{"compound": "monoclinic Mg2Pb2Zn3S7 (magnesium lead zinc sulfide)", "space_group": "Cm", "method": "r²SCAN", "reciprocal of the direction-averaged inverse hole effective mass [mₑ]": 1.464}
{"compound": "cubic Be3PbS4 (beryllium lead sulfide)", "space_group": "P-43m", "method": "r²SCAN", "electron effective mass [mₑ]": 0.65}